Relaxed structures from a DFT study of these cases:
- a C vacancy with 2 N in place of 2 Si beside it near the interface of SiO2 on the polar faces of 4H-SiC
- a C vacancy near the interface of SiO2 on the polar faces of 4H-SiC

They can include metastable forms and reference structures, such as a clean host or a free molecule. Learned potentials proposed many of the starting structures, and made any amorphous part.

A periodic cell (C90H8N2O63Si118, charge +3, net moment 1 μB), relaxed in HSE06:
281
Lattice="11.0972 0 0 -0.4268 11.089 0 -0.8096 0.6209 25.9901" pbc="T T T"
C 4.071 4.608 0.528
C 3.18 7.601 0.646
C 4.949 1.61 0.675
C 0.983 5.276 0.748
C 6.167 6.838 0.724
C 8.285 9.009 0.717
C 10.867 0.092 0.789
C 7.98 1.022 0.757
C 1.902 2.358 0.795
C 10.029 3.026 0.819
C 7.048 3.866 0.805
C 9.2 6.045 0.831
C 0.198 8.264 0.834
C 5.322 9.793 0.806
C 2.333 10.537 0.788
Si 3.644 2.875 1.247
Si 2.766 5.829 1.182
Si 5.748 5.105 1.302
Si 4.888 8.06 1.341
Si 7.051 10.302 1.281
Si 1.474 0.636 1.397
Si 6.612 2.151 1.363
Si 0.62 3.556 1.405
Si 8.755 4.295 1.405
Si 7.867 7.298 1.356
Si 1.911 8.794 1.357
Si 9.995 9.476 1.385
Si 4.049 11.019 1.373
Si 9.652 1.341 1.516
Si -0.21 6.559 1.458
C 3.639 2.873 3.194
C 5.745 5.086 3.219
C 2.768 5.82 3.154
C 4.894 8.046 3.24
C 7.053 10.286 3.214
C 1.488 0.642 3.289
C 6.615 2.126 3.265
C 0.636 3.584 3.298
C 8.754 4.332 3.29
C -0.202 6.544 3.323
C 7.893 7.293 3.253
C 1.923 8.78 3.259
C 10.019 9.496 3.28
C 4.055 11.009 3.269
C 9.623 1.363 3.362
Si 5.332 3.364 3.845
Si 2.358 4.104 3.827
Si 4.467 6.314 3.832
Si 6.61 8.544 3.837
Si 6.193 0.401 3.862
Si 3.204 1.152 3.859
Si 0.233 1.869 3.936
Si 8.321 2.608 3.895
Si 10.459 4.818 3.912
Si 7.456 5.569 3.861
Si 1.516 7.05 3.866
Si 9.599 7.778 3.894
Si 3.624 9.278 3.868
Si 0.638 10 3.888
Si 8.747 10.723 3.905
C 6.609 8.537 5.75
C 6.195 0.389 5.78
C 3.212 1.144 5.79
C 0.23 1.868 5.827
C 8.327 2.605 5.797
C 5.341 3.353 5.771
C 2.359 4.106 5.761
C 10.454 4.819 5.812
C 7.46 5.566 5.769
C 4.475 6.314 5.755
C 1.514 7.056 5.78
C 9.605 7.781 5.786
C 3.628 9.272 5.787
C 0.646 10.007 5.798
C 8.747 10.726 5.796
Si 1.508 0.637 6.417
Si 9.607 1.361 6.39
Si 6.625 2.111 6.351
Si 3.631 2.877 6.351
Si 0.657 3.601 6.396
Si 8.734 4.334 6.397
Si 5.755 5.087 6.37
Si 2.781 5.827 6.392
Si -0.199 6.556 6.379
Si 7.887 7.301 6.358
Si 4.911 8.036 6.375
Si 1.925 8.783 6.409
Si 10.034 9.502 6.397
Si 7.045 10.242 6.392
Si 4.063 10.986 6.361
C 7.883 7.301 8.241
C 1.524 0.646 8.338
C 9.608 1.36 8.272
C 6.635 2.082 8.321
C 3.639 2.872 8.316
C 0.668 3.602 8.289
C 8.72 4.317 8.317
C 5.746 5.078 8.281
C 2.772 5.826 8.3
C -0.195 6.559 8.264
C 4.908 8.037 8.283
C 1.937 8.801 8.335
C 10.043 9.509 8.29
C 7.048 10.243 8.295
C 4.083 10.974 8.358
Si 4.919 1.622 8.632
Si 9.178 6.091 8.831
Si 7.941 0.841 8.938
Si 1.931 2.38 8.946
Si 10.059 3.072 8.859
Si 6.973 3.819 8.894
Si 4.047 4.615 8.931
Si 1.064 5.329 8.922
Si 6.193 6.807 8.887
Si 3.209 7.551 8.927
Si 0.218 8.277 8.912
Si 8.338 9.003 8.896
Si 5.383 9.722 8.944
Si -0.631 11.232 8.908
Si 2.378 10.522 8.965
N 8.055 0.705 10.706
C 10.056 3.032 10.723
C 9.159 6.075 10.674
N 5.517 9.625 10.715
C 6.905 3.687 10.83
C 4.023 4.639 10.833
C 1.052 5.33 10.836
C 6.19 6.803 10.784
C 3.226 7.59 10.833
C 0.212 8.271 10.802
C 8.342 8.993 10.786
C -0.619 11.243 10.799
C 1.995 2.398 10.855
C 2.45 10.527 10.964
Si 8.753 4.306 11.103
Si 7.067 10.233 11.344
Si 9.569 1.356 11.416
Si 5.709 5.137 11.433
Si -0.267 6.536 11.413
Si 7.903 7.271 11.389
Si 4.945 8.087 11.433
Si 10.034 9.514 11.396
Si 1.454 0.716 11.454
Si 0.619 3.611 11.484
Si 2.748 5.864 11.477
Si 1.892 8.742 11.47
Si 3.672 2.977 11.592
C 6.282 2.769 11.727
C 3.443 11.008 11.831
C 8.717 4.381 12.811
C 6.541 2.326 13.09
C 6.955 10.336 13.215
C 3.88 10.991 13.175
C 1.411 0.7 13.279
C 5.772 5.141 13.281
C -0.32 6.538 13.308
C 7.87 7.292 13.273
C 1.822 8.793 13.316
C 9.974 9.57 13.254
C 9.518 1.458 13.382
C 0.529 3.634 13.417
C 2.754 5.886 13.377
C 4.896 8.112 13.366
C 3.55 2.957 13.513
Si 6.085 0.521 13.732
Si 8.331 2.917 13.816
Si 7.609 5.47 13.8
Si 9.56 7.829 13.85
Si 10.162 4.81 13.861
Si 4.521 6.356 13.935
Si 1.369 7.073 13.933
Si 6.634 8.571 13.932
Si 0.556 10.052 13.905
Si 8.671 10.793 13.895
Si 3.054 1.207 13.971
Si 0.161 1.89 14.007
Si 5.284 3.505 13.989
Si 3.488 9.18 14.036
Si 2.187 4.238 14.081
C 8.666 4.405 15.125
O 5.963 0.668 15.342
H 1.203 7.154 15.375
O 4.788 6.217 15.541
O 9.501 7.972 15.466
O 6.964 8.616 15.541
O 0.609 10.221 15.535
O 8.67 10.546 15.511
O 2.929 0.97 15.57
O 0.41 1.672 15.642
O 5.548 3.683 15.583
O 3.305 8.954 15.637
O 1.906 4.514 15.671
Si 8.456 9.042 16.119
Si 1.482 0.539 16.242
H 8.629 4.41 16.21
Si 5.173 4.974 16.528
Si 6.158 0.799 16.984
H 10.391 1.88 17.13
Si 2.356 5.16 17.113
O 2.403 6.771 17.053
Si 3.037 8.26 17.124
O 7.431 1.754 17.224
O 3.843 4.585 17.336
O 4.856 1.499 17.647
O 6.242 5.361 17.647
O 5.962 10.395 17.576
O 8.757 8.993 17.668
O 4.493 8.179 17.778
O 1.194 11.513 17.825
O 9.968 1.558 17.93
O 2.036 9.128 18.031
Si 8.542 2.156 18.35
O 1.485 4.624 18.345
O 8.634 3.784 18.452
Si 5.564 9.122 18.525
O 8.912 6.491 18.65
Si 8.379 8.005 18.901
O 6.768 8.135 18.933
Si 1.455 10.333 18.953
Si 4.54 2.248 19.068
O 2.983 2.641 19.201
O 5.488 3.508 19.307
Si 5.867 5.069 19.25
Si 8.676 5.081 19.439
O 8.114 1.448 19.736
Si 1.878 3.715 19.655
H 4.8 5.939 19.736
O 0.053 10.024 19.662
O 4.918 9.68 19.87
O 7.214 5.254 20.116
O 2.519 10.666 20.135
O 4.943 1.215 20.223
O 0.532 2.989 20.171
O 9.032 8.588 20.236
O 9.793 4.842 20.566
Si 4.072 10.814 20.62
Si 10.065 9.683 20.816
O 2.436 4.643 20.882
Si 8.643 1.166 21.242
Si -0.527 3.594 21.255
O 9.213 10.975 21.279
O 9.512 2.465 21.683
O 1.068 6.695 21.773
O -0.267 8.999 22.068
O 7.338 0.947 22.19
Si 1.646 5.233 22.179
O 4.529 10.697 22.165
O 0.387 4.218 22.459
Si 0.198 7.63 22.766
Si 5.629 11.512 23.05
O 9.99 6.772 23.237
O 2.523 5.457 23.525
O 5.227 1.526 23.863
O 1.15 7.926 24.052
O 8.843 4.446 24.15
O 9.77 2.012 24.338
O 4.142 3.677 24.26
O 5.078 5.97 24.339
O 3.947 8.167 24.297
O 6.694 8.212 24.321
O 6.175 10.613 24.267
O 2.627 1.577 24.409
O 2.412 10.11 24.371
O 8.724 10.356 24.369
O 0.013 11.22 24.368
Si 9.612 5.859 24.502
Si 3.682 5.149 24.614
Si 4.091 2.18 24.768
Si 5.327 7.491 24.838
Si 2.451 8.549 24.775
Si 7.323 9.651 24.839
Si 1.512 11.305 24.927
Si 9.644 11.609 24.905
Si 8.813 3.099 25.073
O -0.08 5.639 25.331
O 7.466 2.115 25.376
O 8.586 6.751 25.397
H 1.01 2.989 25.69
H 6.267 4.474 25.7
H -0.628 8.832 25.73
H 4.483 10.427 25.702

A periodic cell (C90H8N2O63Si118, charge +3, net moment 1 μB), relaxed in HSE06:
281
Lattice="11.0972 0 0 -0.4268 11.089 0 -0.8096 0.6209 25.9901" pbc="T T T"
C 4.048 4.63 0.525
C 3.157 7.625 0.648
C 4.928 1.629 0.678
C 0.96 5.299 0.75
C 6.142 6.861 0.733
C 8.26 9.034 0.729
C 10.84 0.117 0.796
C 7.953 1.046 0.767
C 1.878 2.38 0.796
C 10.003 3.049 0.823
C 7.021 3.888 0.814
C 9.176 6.068 0.835
C 0.173 8.291 0.839
C 5.297 9.816 0.815
C 2.309 10.562 0.792
Si 3.622 2.895 1.25
Si 2.744 5.852 1.183
Si 5.723 5.127 1.31
Si 7.024 10.327 1.295
Si 1.449 0.661 1.402
Si 6.586 2.173 1.377
Si 0.595 3.578 1.407
Si 8.728 4.317 1.413
Si 7.841 7.322 1.365
Si 4.863 8.084 1.351
Si 1.888 8.82 1.362
Si 9.969 9.502 1.394
Si 4.026 11.042 1.385
Si 9.624 1.365 1.526
Si -0.234 6.584 1.458
C 3.615 2.898 3.193
C 5.719 5.109 3.227
C 2.746 5.845 3.152
C 7.022 10.314 3.228
C 1.461 0.666 3.292
C 6.586 2.15 3.276
C 0.609 3.606 3.297
C 8.726 4.353 3.297
C -0.227 6.569 3.321
C 7.866 7.318 3.261
C 4.867 8.073 3.251
C 1.9 8.807 3.263
C 9.99 9.522 3.288
C 4.029 11.037 3.277
C 9.592 1.387 3.374
Si 2.333 4.128 3.826
Si 4.444 6.34 3.84
Si 6.583 8.572 3.849
Si 6.162 0.431 3.887
Si 3.177 1.179 3.867
Si 0.204 1.89 3.94
Si 8.287 2.63 3.914
Si 5.305 3.386 3.861
Si 10.434 4.841 3.907
Si 7.43 5.593 3.865
Si 1.493 7.074 3.862
Si 9.574 7.802 3.896
Si 3.6 9.311 3.885
Si 0.611 10.024 3.891
Si 8.714 10.747 3.918
C 2.335 4.131 5.746
C 6.16 0.422 5.808
C 3.177 1.177 5.786
C 0.198 1.886 5.832
C 8.284 2.626 5.82
C 5.313 3.379 5.785
C 10.431 4.844 5.803
C 7.438 5.593 5.774
C 4.456 6.343 5.768
C 1.492 7.08 5.774
C 9.579 7.803 5.787
C 6.583 8.567 5.764
C 3.604 9.316 5.803
C 0.615 10.025 5.801
C 8.709 10.748 5.813
Si 1.485 0.654 6.409
Si 9.572 1.384 6.396
Si 6.574 2.135 6.42
Si 3.602 2.902 6.375
Si 0.636 3.626 6.377
Si 8.715 4.357 6.386
Si 5.736 5.108 6.375
Si 2.757 5.847 6.38
Si -0.22 6.579 6.369
Si 7.86 7.328 6.36
Si 4.882 8.074 6.386
Si 1.905 8.805 6.4
Si 10.001 9.524 6.399
Si 7.001 10.274 6.42
Si 4.026 11.045 6.412
C 7.86 7.33 8.246
C 1.498 0.648 8.34
C 9.575 1.376 8.281
C 3.592 2.917 8.276
C 0.639 3.624 8.264
C 8.722 4.348 8.312
C 5.744 5.103 8.301
C 2.754 5.852 8.286
C -0.21 6.58 8.256
C 4.883 8.081 8.3
C 1.914 8.81 8.329
C 10.004 9.525 8.294
C 6.989 10.276 8.342
C 6.571 2.111 8.389
C 4.025 11.068 8.363
Si 10.049 3.087 8.839
Si 9.166 6.125 8.818
Si 1.902 2.401 8.899
Si 6.998 3.837 8.856
Si 4.023 4.631 8.9
Si 1.053 5.342 8.902
Si 6.169 6.845 8.889
Si 3.191 7.56 8.919
Si 0.193 8.298 8.898
Si 8.287 9.038 8.903
Si 2.368 10.517 8.931
Si -0.657 11.245 8.899
Si 7.898 0.885 8.967
Si 4.82 1.724 9.008
Si 5.267 9.811 8.964
N 8.07 0.759 10.747
C 10.066 3.042 10.703
C 9.168 6.121 10.667
C 1.946 2.365 10.797
C 4.044 4.614 10.801
C 1.057 5.316 10.816
C 6.177 6.834 10.787
C 3.198 7.558 10.827
C 0.206 8.3 10.791
C 8.258 9.035 10.796
C -0.592 11.232 10.787
C 6.956 3.713 10.857
C 5.141 9.888 10.903
N 2.502 10.464 10.897
Si 8.852 4.358 11.1
Si 1.53 0.656 11.398
Si 9.614 1.363 11.415
Si 3.68 2.848 11.351
Si 0.636 3.588 11.448
Si 5.7 5.157 11.428
Si -0.236 6.551 11.4
Si 7.888 7.298 11.394
Si 1.911 8.748 11.438
Si 10.002 9.527 11.39
Si 7 10.315 11.401
Si 2.76 5.828 11.456
Si 4.89 8.065 11.486
C 3.923 10.569 11.599
C 6.739 2.789 11.8
C 8.783 4.379 12.809
C 6.621 2.276 13.053
C 3.991 10.924 13.107
C 1.49 0.645 13.209
C 10.01 9.559 13.246
C 5.823 5.118 13.265
C -0.27 6.539 13.292
C 7.91 7.279 13.276
C 1.878 8.788 13.278
C 7.032 10.319 13.269
C 9.588 1.447 13.386
C 3.628 2.871 13.37
C 0.584 3.614 13.375
C 2.801 5.849 13.351
C 4.93 8.06 13.403
Si 6.126 0.422 13.75
Si 7.661 5.463 13.796
Si 9.605 7.822 13.843
Si 3.177 1.096 13.857
Si 8.475 2.93 13.852
Si 5.308 3.478 13.915
Si 10.245 4.814 13.851
Si 4.556 6.318 13.941
Si 1.431 7.061 13.899
Si 6.674 8.544 13.948
Si 0.609 10.03 13.872
Si 8.736 10.782 13.919
Si 0.265 1.863 13.966
Si 2.265 4.174 14.01
Si 3.55 9.183 14.02
C 8.749 4.422 15.129
O 6 0.685 15.34
H 1.264 7.151 15.341
O 3.026 0.886 15.476
O 5.566 3.619 15.517
O 4.83 6.151 15.542
O 9.551 7.952 15.46
O 0.652 10.203 15.498
O 8.737 10.531 15.531
O 0.546 1.67 15.574
O 2.01 4.444 15.611
O 7.017 8.596 15.555
O 3.325 8.926 15.62
Si 8.515 9.025 16.121
Si 1.571 0.524 16.179
H 8.718 4.405 16.214
Si 5.215 4.889 16.502
Si 6.213 0.793 16.98
O 2.461 6.712 17.011
Si 2.413 5.1 17.06
Si 3.058 8.219 17.095
O 7.539 1.687 17.201
O 3.892 4.513 17.327
O 4.938 1.539 17.643
O 6.294 5.254 17.618
O 5.974 10.382 17.567
O 8.815 8.972 17.669
O 4.507 8.165 17.772
O 1.271 11.483 17.774
O 10.028 1.536 17.942
O 2.025 9.057 18.002
O 1.519 4.577 18.287
Si 8.591 2.123 18.364
H -0.326 1.825 18.48
O 8.682 3.751 18.459
Si 5.591 9.099 18.51
O 8.946 6.463 18.63
Si 8.414 7.978 18.885
O 6.803 8.107 18.891
Si 1.484 10.292 18.909
Si 4.568 2.236 19.078
O 3.001 2.608 19.201
Si 5.895 5.05 19.232
O 5.483 3.505 19.378
Si 8.704 5.061 19.428
Si 1.9 3.702 19.62
O 0.072 10.046 19.634
O 8.073 1.456 19.748
H 4.843 5.966 19.662
O 4.975 9.646 19.874
O 0.528 2.969 20.104
O 7.241 5.246 20.096
O 2.557 10.605 20.09
O 4.958 1.175 20.207
O 9.068 8.556 20.221
O 9.814 4.826 20.565
Si 4.099 10.772 20.605
O 2.427 4.639 20.846
Si 10.086 9.674 20.789
Si 8.63 1.145 21.238
Si -0.512 3.567 21.235
O 9.205 10.954 21.237
O 9.538 2.43 21.657
O 1.051 6.674 21.765
O -0.243 8.998 22.043
O 7.338 0.934 22.201
Si 1.65 5.22 22.161
O 4.535 10.674 22.157
O 0.416 4.17 22.43
Si 0.197 7.626 22.758
Si 5.613 11.51 23.052
O 9.98 6.784 23.234
O 2.525 5.444 23.503
O 5.193 1.529 23.839
O 1.152 7.924 24.04
O 8.823 4.466 24.15
O 9.732 2.032 24.339
O 4.156 3.693 24.271
O 5.059 5.998 24.34
O 3.932 8.199 24.302
O 6.676 8.234 24.331
O 6.152 10.634 24.286
O 2.609 1.601 24.412
O 2.377 10.13 24.369
O 8.702 10.376 24.376
O -0.012 11.255 24.372
Si 9.59 5.88 24.506
Si 3.674 5.161 24.615
Si 4.079 2.193 24.77
Si 5.306 7.516 24.848
Si 2.433 8.572 24.778
Si 7.303 9.672 24.854
Si 1.488 11.332 24.932
Si 9.617 11.634 24.914
Si 8.781 3.122 25.08
O -0.1 5.661 25.331
O 7.431 2.142 25.383
O 8.564 6.77 25.399
H 0.988 3.01 25.691
H 6.239 4.493 25.709
H -0.654 8.864 25.734
H 4.459 10.449 25.712

A periodic cell (C90H8N2O63Si118, charge +2), relaxed in HSE06:
281
Lattice="11.0972 0 0 -0.4268 11.089 0 -0.8096 0.6209 25.9901" pbc="T T T"
C 4.069 4.606 0.528
C 3.178 7.598 0.648
C 4.948 1.607 0.675
C 6.165 6.835 0.726
C 8.283 9.007 0.717
C 10.865 0.089 0.79
C 7.979 1.019 0.758
C 1.9 2.355 0.795
C 10.028 3.023 0.819
C 7.046 3.863 0.806
C 0.982 5.273 0.75
C 9.199 6.042 0.832
C 0.196 8.261 0.835
C 5.32 9.79 0.806
C 2.331 10.534 0.789
Si 2.764 5.826 1.188
Si 3.642 2.871 1.251
Si 5.747 5.102 1.307
Si 4.887 8.057 1.346
Si 7.049 10.3 1.287
Si 1.472 0.634 1.401
Si 6.611 2.148 1.368
Si 0.619 3.553 1.41
Si 8.753 4.293 1.409
Si 7.865 7.295 1.36
Si 1.909 8.791 1.363
Si 9.993 9.474 1.389
Si 4.048 11.015 1.378
Si 9.65 1.338 1.519
Si -0.211 6.556 1.463
C 3.637 2.87 3.193
C 5.743 5.082 3.219
C 2.766 5.817 3.155
C 4.892 8.043 3.24
C 7.052 10.283 3.214
C 1.486 0.639 3.289
C 6.613 2.122 3.265
C 0.634 3.582 3.298
C 8.752 4.329 3.29
C -0.203 6.541 3.324
C 7.892 7.29 3.253
C 1.922 8.777 3.26
C 10.017 9.493 3.28
C 4.053 11.006 3.268
C 9.621 1.36 3.361
Si 2.356 4.101 3.833
Si 4.465 6.311 3.838
Si 6.609 8.541 3.843
Si 6.191 0.398 3.868
Si 3.201 1.148 3.865
Si 0.23 1.866 3.941
Si 8.319 2.606 3.901
Si 5.33 3.36 3.851
Si 10.457 4.815 3.918
Si 7.453 5.565 3.867
Si 1.514 7.048 3.874
Si 9.598 7.776 3.899
Si 3.623 9.275 3.875
Si 0.636 9.997 3.895
Si 8.745 10.72 3.91
C 6.608 8.534 5.749
C 6.193 0.386 5.78
C 3.209 1.14 5.787
C 0.227 1.866 5.825
C 8.324 2.602 5.797
C 5.338 3.348 5.771
C 2.357 4.102 5.761
C 10.451 4.818 5.811
C 7.457 5.563 5.769
C 4.474 6.309 5.755
C 1.513 7.055 5.784
C 9.603 7.778 5.786
C 3.626 9.268 5.787
C 0.644 10.004 5.799
C 8.746 10.724 5.795
Si 1.505 0.635 6.425
Si 9.606 1.359 6.396
Si 6.623 2.108 6.359
Si 3.627 2.871 6.359
Si 0.653 3.599 6.402
Si 8.731 4.332 6.406
Si 5.751 5.082 6.379
Si 2.78 5.823 6.402
Si -0.2 6.554 6.387
Si 7.885 7.297 6.365
Si 4.91 8.032 6.381
Si 1.925 8.783 6.423
Si 10.033 9.5 6.405
Si 7.044 10.239 6.397
Si 4.06 10.981 6.37
C 7.881 7.297 8.241
C 1.519 0.647 8.331
C 9.605 1.358 8.272
C 6.632 2.078 8.32
C 3.634 2.863 8.314
C 0.663 3.602 8.285
C 8.715 4.314 8.316
C 5.741 5.071 8.279
C 2.773 5.82 8.302
C -0.196 6.559 8.265
C 4.908 8.031 8.281
C 1.94 8.805 8.343
C 10.042 9.507 8.29
C 7.048 10.24 8.292
C 4.08 10.968 8.354
Si 4.915 1.614 8.623
Si 9.177 6.086 8.838
Si 7.939 0.838 8.943
Si 10.055 3.072 8.866
Si 6.964 3.817 8.914
Si 4.045 4.602 8.948
Si 1.063 5.327 8.928
Si 6.19 6.798 8.894
Si 3.209 7.547 8.935
Si 0.221 8.278 8.921
Si 8.337 9 8.902
Si 5.383 9.716 8.947
Si -0.632 11.231 8.915
Si 1.92 2.378 8.96
Si 2.372 10.537 8.997
N 8.056 0.697 10.702
C 10.054 3.031 10.723
C 9.164 6.071 10.676
N 5.53 9.61 10.704
C 6.912 3.684 10.833
C 4.021 4.572 10.837
C 1.052 5.328 10.835
C 6.19 6.787 10.784
C 3.235 7.571 10.833
C 0.229 8.278 10.805
C 8.346 8.986 10.788
C -0.623 11.24 10.801
C 1.978 2.407 10.85
C 2.466 10.559 10.976
Si 8.744 4.296 11.105
Si 7.066 10.228 11.346
Si 1.46 0.723 11.449
Si 9.569 1.355 11.416
Si 5.699 5.109 11.43
Si -0.257 6.54 11.412
Si 7.903 7.262 11.389
Si 4.95 8.078 11.427
Si 10.04 9.511 11.397
Si 0.627 3.603 11.477
Si 2.762 5.827 11.471
Si 1.925 8.774 11.463
Si 3.751 2.807 11.588
C 6.21 2.79 11.74
C 3.418 11.284 11.807
C 8.725 4.383 12.813
C 6.553 2.336 13.111
C 6.949 10.342 13.216
C 3.871 11.01 13.181
C 1.413 0.705 13.284
C 5.773 5.139 13.284
C -0.313 6.539 13.306
C 7.873 7.291 13.273
C 1.827 8.794 13.311
C 9.975 9.57 13.254
C 9.523 1.458 13.378
C 0.535 3.632 13.416
C 2.76 5.879 13.37
C 4.9 8.109 13.355
C 3.561 2.942 13.518
Si 6.063 0.541 13.729
Si 8.326 2.911 13.807
Si 7.61 5.466 13.797
Si 9.565 7.828 13.845
Si 10.168 4.808 13.857
Si 4.524 6.357 13.924
Si 1.381 7.075 13.918
Si 6.632 8.574 13.922
Si 0.565 10.055 13.897
Si 8.668 10.796 13.888
Si 3.073 1.204 13.979
Si 0.164 1.888 14
Si 5.288 3.497 13.989
Si 3.503 9.218 13.995
Si 2.205 4.224 14.063
C 8.669 4.402 15.122
O 5.974 0.668 15.351
H 1.213 7.148 15.36
O 4.79 6.228 15.538
O 9.501 7.971 15.464
O 6.962 8.617 15.538
O 0.606 10.216 15.533
O 8.669 10.549 15.508
O 2.92 0.971 15.584
O 0.393 1.667 15.645
O 5.547 3.69 15.59
O 3.323 8.978 15.612
O 1.933 4.508 15.663
Si 8.455 9.044 16.107
Si 1.474 0.538 16.233
H 8.633 4.41 16.207
Si 5.178 4.985 16.519
Si 6.162 0.81 16.979
O 2.415 6.785 17.037
H 10.372 1.838 17.102
Si 2.369 5.173 17.093
Si 3.049 8.278 17.085
O 7.429 1.772 17.232
O 3.855 4.607 17.35
O 6.247 5.367 17.646
O 5.975 10.412 17.59
O 4.86 1.507 17.651
O 8.753 8.996 17.661
O 4.498 8.195 17.761
O 1.175 11.514 17.823
O 9.968 1.565 17.931
O 2.051 9.136 18.013
Si 8.545 2.164 18.349
O 1.492 4.646 18.333
O 8.639 3.79 18.467
Si 5.564 9.132 18.516
O 8.912 6.499 18.657
Si 8.374 8.014 18.893
O 6.765 8.141 18.935
Si 1.458 10.331 18.935
Si 4.538 2.259 19.065
O 2.979 2.649 19.197
Si 5.862 5.081 19.242
O 5.479 3.52 19.321
Si 8.67 5.091 19.444
Si 1.877 3.733 19.638
O 8.117 1.455 19.739
H 4.799 5.955 19.729
O 0.064 10.005 19.66
O 4.917 9.684 19.866
O 7.206 5.265 20.117
O 2.517 10.669 20.126
O 4.934 1.225 20.225
O 0.527 3.014 20.157
O 9.023 8.598 20.233
O 9.781 4.856 20.582
Si 4.07 10.82 20.61
Si 10.069 9.683 20.808
O 2.436 4.652 20.875
Si 8.651 1.169 21.239
Si -0.528 3.605 21.25
O 9.228 10.983 21.274
O 9.519 2.469 21.683
O 1.068 6.698 21.774
O -0.275 8.997 22.069
O 7.346 0.946 22.191
Si 1.649 5.236 22.175
O 4.53 10.702 22.157
O 0.39 4.22 22.456
Si 0.195 7.63 22.766
Si 5.63 11.513 23.044
O 9.988 6.769 23.239
O 2.526 5.457 23.522
O 5.228 1.527 23.86
O 1.147 7.926 24.052
O 8.844 4.442 24.15
O 9.77 2.009 24.34
O 4.138 3.674 24.26
O 5.076 5.968 24.339
O 3.943 8.162 24.298
O 6.69 8.211 24.322
O 6.173 10.611 24.26
O 2.629 1.571 24.409
O 2.41 10.106 24.373
O 8.721 10.355 24.37
O 0.012 11.218 24.369
Si 9.611 5.856 24.504
Si 3.68 5.146 24.617
Si 4.091 2.176 24.77
Si 5.324 7.488 24.842
Si 2.448 8.546 24.78
Si 7.32 9.651 24.841
Si 1.512 11.302 24.931
Si 9.643 11.606 24.908
Si 8.813 3.096 25.076
O -0.08 5.639 25.332
O 7.466 2.113 25.376
O 8.583 6.746 25.396
H 1.008 2.987 25.691
H 6.266 4.471 25.701
H -0.629 8.829 25.731
H 4.482 10.424 25.702
